Formula; Space group; System; Theory; Remark; Enthalpy of formation [eV atom⁻¹]; experiment
CaLaIr3Rh; R-3m; -; PET-MAD-S 1.6 (machine-learned potential); -; -0.63; -
Zr2MnS4; Fd-3m; magnetic ordering: ferromagnetic; DFT (PBEsol); -; -1.35; -
Sn3Se2Te4; P-6m2; -; rVV10; -; -0.05; -
Sc4Al3Ge; Pmm2; -; DFT (PBEsol); -; -0.51; -
Lu6TeSSe; Cm; -; DFT (PBEsol); -; -0.96; -
AsS; Fm-3m; -; rev-vdW-DF2; -; 0.08; AsS (realgar (β)): formation enthalpy = -33.6 kJ/mol (298 K)
CuRhF6; P-3; -; SevenNet-l3i5 (machine-learned potential); -; -1.50; -
ScCu4As2; P4_2/mnm; -; PET-OMat-S (machine-learned potential); -; -0.34; -
NaLaSn2O6; P4/mmm; -; DFT-LDA; doubtful: it includes the strain energy of another functional's geometry; -2.42; -
Mg3Hg4Se2Te5; R3m; -; DFT-LDA; doubtful: it includes the strain energy of another functional's geometry; -0.49; -
Hf2SnSSe5; Cm; -; rev-vdW-DF2; -; -1.01; -
Pt3AgCu4; P2/m; -; DFT (PBEsol); -; -0.08; -
ZrRh6Al; P4/mmm; -; MS2; doubtful: it includes the strain energy of another functional's geometry; -0.60; -
Sb2TeO6; Cmce; -; MACE-MPA-0+D3(BJ) (machine-learned potential); -; -1.37; -
SrNi2GaAl; I-4m2; -; r2SCAN meta-GGA; -; -0.32; -
NaLa2TlTe4; P2/m; -; HSE06 hybrid DFT; -; -1.47; -